InN$_3$Y$_2$ [Immm, no. 71] was studied in PBEsol, where its electron effective mass equals 0.36 m_0.